DFT results

compound  symmetry  method  formation energy [eV per atom]
ZrSnBr8  P2  optB88-vdW  -1.3
YScAg₂  No. 123  HSE06  -0.3
BaScPt₂Zn  No. 119  BEEF-vdW  -0.9
CsYIn₂I₆  No. 146  r2SCAN  -1.4